{"compound": "monoclinic MnAg7AuCu2", "space_group": "Cm, no. 8", "method": "HISS", "remark": "doubtful: it includes the strain energy of another functional's geometry", "alloy formation enthalpy from the C2/m parent compounds MnAu8Cu2 and MnAg8Cu2 [meV/atom]": -14.22}